DFT results

With r2SCAN, we obtain for the complex formed by a H interstitial and a Si-on-C antisite defect (H_i–Si_C) in 4H-SiC (space group P63mc) (C(h) site, total magnetization 1 μ_B (q = 0) and 0 μ_B (q = -1), metastable structure at q = -1) (remark: one charge is never the lowest (negative U); such values missed their lab check) a photoluminescence linewidth at 0 K for recombination of a valence-band hole with the defect in charge state -1 of 0.45 eV.